Relaxed structures from a DFT study of Co(CH2CHCH2)(CO)3 adsorbed on Co/Si-terminated CoSi(100) precovered with 2.6 CH2CHCH2 per nm²

They can include metastable forms and reference structures, such as a clean host or a free molecule. Learned potentials proposed many of the starting structures, and made any amorphous part.

A slab (C18Co65H25O3Si64), relaxed in rev-vdW-DF2 with the first 64 atoms held:
175
Lattice="12.4992 0 0 0 12.4992 0 0 0 27.5" pbc="T T F"
Co 0 2.219 6
Co 6.25 2.219 6
Co 3.125 5.344 6
Co 9.374 5.344 6
Co 0 8.469 6
Co 6.25 8.469 6
Co 3.125 11.594 6
Co 9.374 11.594 6
Si 0.983 0 6.055
Si 7.232 0 6.055
Si 4.107 3.125 6.055
Si 10.357 3.125 6.055
Si 0.983 6.25 6.055
Si 7.232 6.25 6.055
Si 4.107 9.374 6.055
Si 10.357 9.374 6.055
Si 4.687 0.58 6.874
Si 10.937 0.58 6.874
Co 2.468 1.562 6.929
Co 8.718 1.562 6.929
Si 1.562 3.704 6.874
Si 7.812 3.704 6.874
Co 5.593 4.687 6.929
Co 11.842 4.687 6.929
Si 4.687 6.829 6.874
Si 10.937 6.829 6.874
Co 2.468 7.812 6.929
Co 8.718 7.812 6.929
Si 1.562 9.954 6.874
Si 7.812 9.954 6.874
Co 5.593 10.937 6.929
Co 11.842 10.937 6.929
Co 4.687 2.468 8.21
Co 10.937 2.468 8.21
Co 1.562 5.593 8.21
Co 7.812 5.593 8.21
Co 4.687 8.718 8.21
Co 10.937 8.718 8.21
Co 1.562 11.842 8.21
Co 7.812 11.842 8.21
Si 0.58 1.562 8.264
Si 6.829 1.562 8.264
Si 3.704 4.687 8.264
Si 9.954 4.687 8.264
Si 0.58 7.812 8.264
Si 6.829 7.812 8.264
Si 3.704 10.937 8.264
Si 9.954 10.937 8.264
Co 5.344 0 9.138
Co 11.594 0 9.138
Si 3.125 0.983 9.084
Si 9.374 0.983 9.084
Co 2.219 3.125 9.138
Co 8.469 3.125 9.138
Si 0 4.107 9.084
Si 6.25 4.107 9.084
Co 5.344 6.25 9.138
Co 11.594 6.25 9.138
Si 3.125 7.232 9.084
Si 9.374 7.232 9.084
Co 2.219 9.374 9.138
Co 8.469 9.374 9.138
Si 0 10.357 9.084
Si 6.25 10.357 9.084
Co 0.035 2.211 10.426
Co 6.271 2.244 10.414
Co 9.37 5.342 10.42
Co 3.145 5.366 10.416
Co 0.016 8.477 10.41
Co 6.253 8.464 10.414
Co 3.112 11.597 10.434
Co 9.4 11.598 10.423
Si 0.991 0.009 10.509
Si 4.106 3.147 10.496
Si 10.366 3.127 10.472
Si 0.99 6.249 10.493
Si 7.214 6.238 10.509
Si 4.102 9.36 10.495
Si 10.349 9.382 10.461
Si 7.236 12.493 10.477
Si 4.699 0.585 11.256
Si 10.978 0.556 11.309
Co 8.735 1.548 11.309
Si 1.586 3.673 11.343
Co 11.851 4.643 11.312
Si 10.935 6.784 11.269
Co 8.696 7.788 11.347
Si 7.816 9.905 11.334
Si 1.571 9.973 11.302
Co 5.61 10.888 11.299
Co 11.863 10.95 11.316
Co 2.49 1.533 11.39
Si 7.828 3.662 11.361
Co 5.586 4.679 11.369
Si 4.682 6.806 11.355
Co 2.45 7.832 11.376
Co 10.925 8.671 12.525
Co 10.997 2.445 12.556
Co 4.779 2.499 12.578
Co 7.815 5.53 12.609
Co 1.586 5.569 12.572
Co 4.69 8.707 12.598
Co 7.829 11.802 12.557
Si 0.59 1.577 12.832
Si 6.888 1.567 12.839
Si 0.62 7.743 12.84
Si 3.766 10.931 12.78
Si 9.944 10.872 12.833
Co 1.537 11.824 12.803
Si 9.964 4.621 12.851
Si 3.708 4.689 12.884
Si 6.818 7.8 12.877
Co 11.554 6.205 13.344
Co 5.376 12.47 13.281
Si 9.468 0.827 13.378
Si 9.443 7.089 13.447
Si 12.379 10.134 13.353
Co 8.613 2.904 13.547
Co 2.28 3.008 13.53
Co 5.379 6.162 13.514
Co 8.543 9.205 13.535
Co 2.249 9.38 13.546
Si 3.357 0.997 13.55
Si 0.047 4.102 13.578
Si 6.284 10.309 13.581
Co 11.548 12.363 13.614
Si 6.295 4.054 13.667
Si 3.121 7.221 13.665
C 1.872 12.018 14.626
O 2.722 0.308 15.15
C 2.653 9.747 15.301
Co 0.821 10.642 15.26
C 7.752 2.704 15.46
C 1.277 2.882 15.46
C 6.439 3.432 15.497
C 8.97 3.402 15.506
C 0.155 3.872 15.488
C 4.529 5.981 15.474
C 3.193 6.664 15.501
C 5.704 6.742 15.476
C 7.732 9.36 15.513
C 9.039 9.849 15.453
C 6.516 10.242 15.496
H 9.2 10.927 15.51
C 11.202 0.329 15.609
H 0.995 1.838 15.585
C 2.624 3.218 15.589
H 5.604 7.817 15.61
H 11.682 1.306 15.721
H 7.745 1.645 15.74
H 5.598 2.762 15.724
H 8.966 4.485 15.665
H 2.351 5.992 15.707
H 10.131 0.418 15.847
H 9.867 2.887 15.849
H 4.586 4.936 15.773
H 6.646 6.302 15.811
H 7.591 8.329 15.837
H 9.866 9.221 15.787
H 3.337 2.462 15.922
H 2.868 4.238 15.867
C 0.159 9.136 15.94
H 6.73 11.253 15.879
H 11.745 3.488 15.965
H 0.435 4.827 15.957
H 5.655 9.831 16.034
H 6.459 4.245 16.239
H 3.172 7.488 16.222
O 3.39 9.745 16.225
O 12.33 8.141 16.431
C 11.809 11.759 16.388
H 11.113 10.978 16.702
H 1.208 0.14 16.999
C 0.593 11.738 16.982
H 0.763 11.055 17.817

A slab (C18Co65H25O3Si64), relaxed in rev-vdW-DF2 with the first 64 atoms held:
175
Lattice="12.4992 0 0 0 12.4992 0 0 0 27.5" pbc="T T F"
Co 0 2.219 6
Co 6.25 2.219 6
Co 3.125 5.344 6
Co 9.374 5.344 6
Co 0 8.469 6
Co 6.25 8.469 6
Co 3.125 11.594 6
Co 9.374 11.594 6
Si 0.983 0 6.055
Si 7.232 0 6.055
Si 4.107 3.125 6.055
Si 10.357 3.125 6.055
Si 0.983 6.25 6.055
Si 7.232 6.25 6.055
Si 4.107 9.374 6.055
Si 10.357 9.374 6.055
Si 4.687 0.58 6.874
Si 10.937 0.58 6.874
Co 2.468 1.562 6.929
Co 8.718 1.562 6.929
Si 1.562 3.704 6.874
Si 7.812 3.704 6.874
Co 5.593 4.687 6.929
Co 11.842 4.687 6.929
Si 4.687 6.829 6.874
Si 10.937 6.829 6.874
Co 2.468 7.812 6.929
Co 8.718 7.812 6.929
Si 1.562 9.954 6.874
Si 7.812 9.954 6.874
Co 5.593 10.937 6.929
Co 11.842 10.937 6.929
Co 4.687 2.468 8.21
Co 10.937 2.468 8.21
Co 1.562 5.593 8.21
Co 7.812 5.593 8.21
Co 4.687 8.718 8.21
Co 10.937 8.718 8.21
Co 1.562 11.842 8.21
Co 7.812 11.842 8.21
Si 0.58 1.562 8.264
Si 6.829 1.562 8.264
Si 3.704 4.687 8.264
Si 9.954 4.687 8.264
Si 0.58 7.812 8.264
Si 6.829 7.812 8.264
Si 3.704 10.937 8.264
Si 9.954 10.937 8.264
Co 5.344 0 9.138
Co 11.594 0 9.138
Si 3.125 0.983 9.084
Si 9.374 0.983 9.084
Co 2.219 3.125 9.138
Co 8.469 3.125 9.138
Si 0 4.107 9.084
Si 6.25 4.107 9.084
Co 5.344 6.25 9.138
Co 11.594 6.25 9.138
Si 3.125 7.232 9.084
Si 9.374 7.232 9.084
Co 2.219 9.374 9.138
Co 8.469 9.374 9.138
Si 0 10.357 9.084
Si 6.25 10.357 9.084
Co 0.035 2.211 10.428
Co 6.27 2.243 10.415
Co 9.371 5.342 10.422
Co 3.144 5.364 10.418
Co 0.017 8.478 10.409
Co 6.25 8.463 10.418
Co 3.11 11.597 10.435
Co 9.402 11.598 10.42
Si 0.99 0.008 10.514
Si 4.106 3.146 10.497
Si 10.366 3.129 10.472
Si 0.99 6.248 10.494
Si 7.216 6.238 10.506
Si 4.101 9.361 10.493
Si 10.35 9.381 10.459
Si 7.236 12.495 10.476
Si 4.699 0.585 11.259
Si 10.976 0.558 11.308
Co 8.735 1.552 11.308
Si 1.586 3.675 11.345
Co 11.852 4.646 11.314
Si 10.935 6.789 11.266
Co 8.696 7.796 11.338
Si 7.81 9.91 11.319
Si 1.573 9.978 11.303
Co 5.608 10.89 11.298
Co 11.865 10.95 11.32
Co 2.486 1.531 11.396
Si 7.828 3.666 11.361
Co 5.589 4.679 11.371
Si 4.681 6.805 11.354
Co 2.448 7.831 11.374
Co 10.926 8.679 12.526
Co 10.994 2.446 12.557
Co 4.777 2.498 12.579
Co 7.815 5.542 12.609
Co 1.586 5.573 12.577
Co 4.685 8.706 12.596
Co 7.833 11.796 12.553
Si 0.586 1.58 12.839
Si 6.887 1.561 12.837
Si 0.618 7.742 12.836
Si 3.76 10.935 12.772
Si 9.944 10.868 12.809
Co 1.525 11.833 12.836
Si 9.962 4.626 12.851
Si 3.708 4.69 12.884
Si 6.814 7.807 12.857
Co 11.542 6.215 13.346
Co 5.375 12.462 13.287
Si 9.46 0.834 13.373
Si 9.434 7.111 13.436
Si 12.382 10.127 13.355
Co 8.608 2.91 13.546
Co 2.276 3.012 13.532
Co 5.388 6.161 13.509
Co 2.261 9.376 13.537
Si 3.355 1.002 13.556
Si 0.04 4.11 13.577
Co 8.506 9.233 13.557
Si 6.284 10.304 13.59
Co 11.528 12.364 13.618
Si 6.299 4.052 13.666
Si 3.13 7.213 13.668
C 1.881 12.036 14.652
O 2.728 0.326 15.174
Co 0.833 10.645 15.246
C 2.708 9.781 15.268
C 8.055 10.108 15.439
C 7.75 2.705 15.461
C 1.275 2.902 15.466
C 6.438 3.434 15.497
C 8.97 3.402 15.506
C 0.149 3.889 15.488
C 4.568 6.016 15.485
C 3.239 6.711 15.52
C 5.764 6.743 15.462
C 6.574 10.386 15.5
H 8.701 10.989 15.5
C 11.15 0.331 15.592
H 0.998 1.859 15.607
C 2.621 3.249 15.586
H 5.715 7.823 15.587
C 8.648 8.85 15.619
H 11.643 1.298 15.738
H 7.743 1.646 15.739
H 5.597 2.765 15.724
H 8.968 4.485 15.667
H 10.078 0.422 15.828
H 9.865 2.884 15.847
H 2.857 4.275 15.846
H 4.607 4.969 15.782
H 2.399 6.055 15.779
H 6.695 6.272 15.786
H 3.341 2.504 15.925
H 9.704 8.794 15.891
C 0.208 9.128 15.928
H 6.349 11.383 15.912
H 11.74 3.507 15.969
H 0.429 4.847 15.95
H 8.042 8.007 15.958
H 6 9.644 16.067
H 6.458 4.247 16.24
H 3.246 7.564 16.207
O 3.471 9.823 16.168
C 11.743 11.728 16.329
O 12.392 8.133 16.43
H 11.043 10.925 16.584
H 1.1 0.127 17.024
C 0.512 11.708 16.966
H 0.66 11.021 17.801

A slab (C18Co65H25O3Si64), relaxed in rev-vdW-DF2 with the first 64 atoms held:
175
Lattice="12.4992 0 0 0 12.4992 0 0 0 27.5" pbc="T T F"
Co 0 2.219 6
Co 6.25 2.219 6
Co 3.125 5.344 6
Co 9.374 5.344 6
Co 0 8.469 6
Co 6.25 8.469 6
Co 3.125 11.594 6
Co 9.374 11.594 6
Si 0.983 0 6.055
Si 7.232 0 6.055
Si 4.107 3.125 6.055
Si 10.357 3.125 6.055
Si 0.983 6.25 6.055
Si 7.232 6.25 6.055
Si 4.107 9.374 6.055
Si 10.357 9.374 6.055
Si 4.687 0.58 6.874
Si 10.937 0.58 6.874
Co 2.468 1.562 6.929
Co 8.718 1.562 6.929
Si 1.562 3.704 6.874
Si 7.812 3.704 6.874
Co 5.593 4.687 6.929
Co 11.842 4.687 6.929
Si 4.687 6.829 6.874
Si 10.937 6.829 6.874
Co 2.468 7.812 6.929
Co 8.718 7.812 6.929
Si 1.562 9.954 6.874
Si 7.812 9.954 6.874
Co 5.593 10.937 6.929
Co 11.842 10.937 6.929
Co 4.687 2.468 8.21
Co 10.937 2.468 8.21
Co 1.562 5.593 8.21
Co 7.812 5.593 8.21
Co 4.687 8.718 8.21
Co 10.937 8.718 8.21
Co 1.562 11.842 8.21
Co 7.812 11.842 8.21
Si 0.58 1.562 8.264
Si 6.829 1.562 8.264
Si 3.704 4.687 8.264
Si 9.954 4.687 8.264
Si 0.58 7.812 8.264
Si 6.829 7.812 8.264
Si 3.704 10.937 8.264
Si 9.954 10.937 8.264
Co 5.344 0 9.138
Co 11.594 0 9.138
Si 3.125 0.983 9.084
Si 9.374 0.983 9.084
Co 2.219 3.125 9.138
Co 8.469 3.125 9.138
Si 0 4.107 9.084
Si 6.25 4.107 9.084
Co 5.344 6.25 9.138
Co 11.594 6.25 9.138
Si 3.125 7.232 9.084
Si 9.374 7.232 9.084
Co 2.219 9.374 9.138
Co 8.469 9.374 9.138
Si 0 10.357 9.084
Si 6.25 10.357 9.084
Co 0.01 2.228 10.418
Co 6.259 2.228 10.42
Co 9.398 5.35 10.415
Co 3.146 5.351 10.416
Co 0.012 8.476 10.422
Co 6.258 8.474 10.422
Co 3.146 11.6 10.411
Co 9.393 11.596 10.417
Si 0.983 0.006 10.484
Si 7.231 0.007 10.483
Si 4.107 3.119 10.496
Si 10.359 3.12 10.502
Si 0.982 6.257 10.489
Si 7.234 6.255 10.488
Si 4.107 9.367 10.499
Si 10.358 9.366 10.493
Si 10.946 0.553 11.338
Co 2.476 1.523 11.318
Co 8.728 1.523 11.316
Si 1.571 3.698 11.277
Si 7.826 3.697 11.274
Co 5.599 4.68 11.337
Co 11.848 4.684 11.344
Co 2.477 7.777 11.321
Co 8.728 7.774 11.321
Si 7.817 9.945 11.275
Si 1.573 9.953 11.272
Co 5.591 10.932 11.339
Co 11.848 10.937 11.326
Si 4.7 0.552 11.35
Si 4.701 6.798 11.357
Si 10.952 6.803 11.357
Co 4.698 2.444 12.593
Co 10.959 2.427 12.6
Co 1.627 5.611 12.581
Co 7.881 5.606 12.58
Co 4.699 8.692 12.599
Co 10.95 8.704 12.594
Co 1.63 11.867 12.579
Co 7.868 11.858 12.573
Si 0.593 1.514 12.838
Si 6.841 1.522 12.843
Si 6.836 7.764 12.847
Si 9.981 10.94 12.838
Si 3.738 4.688 12.863
Si 9.998 4.683 12.877
Si 0.59 7.775 12.857
Si 3.74 10.942 12.872
Co 2.203 3.101 13.335
Co 8.463 3.094 13.331
Co 2.193 9.364 13.335
Co 8.451 9.353 13.33
Si 0.109 4.003 13.441
Si 6.365 3.988 13.431
Si 6.354 10.249 13.437
Si 0.098 10.269 13.421
Si 3.161 0.97 13.59
Si 9.403 0.966 13.603
Co 5.44 6.069 13.557
Co 11.685 6.094 13.561
Si 3.148 7.233 13.592
Si 9.412 7.229 13.591
Co 5.438 12.348 13.554
Co 11.644 12.361 13.575
C 5.826 0.395 15.512
C 11.073 0.507 15.484
C 3.282 0.658 15.491
C 9.576 0.674 15.502
C 4.517 6.016 15.485
C 10.771 6.07 15.501
C 5.828 6.51 15.54
C 12.071 6.592 15.536
C 3.312 6.913 15.486
C 9.54 6.934 15.493
C 4.54 12.329 15.486
H 5.931 1.477 15.636
C 11.723 11.763 15.592
H 11.658 1.416 15.661
H 4.342 4.962 15.718
H 10.623 5.014 15.746
H 5.997 7.579 15.689
H 12.22 7.667 15.678
H 4.426 11.273 15.741
H 11.133 10.873 15.833
H 9.057 12.245 15.788
H 6.676 12.299 15.848
H 2.408 0.111 15.871
H 6.634 5.856 15.878
H 0.392 5.957 15.875
H 2.423 6.443 15.926
H 8.658 6.424 15.9
H 0.262 11.731 15.927
H 3.397 1.605 16.041
H 3.515 7.866 15.995
H 9.689 7.889 16.019
H 9.234 1.508 16.133
O 1.897 9.921 16.91
O 6.79 9.81 17.008
C 5.811 9.767 17.62
C 2.837 9.855 17.578
H 5.303 12.327 18.51
Co 4.324 9.728 18.573
H 3.485 12.215 18.758
C 4.418 8.018 18.987
C 4.468 11.783 18.953
O 4.458 6.897 19.258
C 4.67 10.983 20.108
H 2.562 10.515 20.351
C 3.586 10.171 20.505
H 5.66 10.866 20.552
H 3.721 9.435 21.298
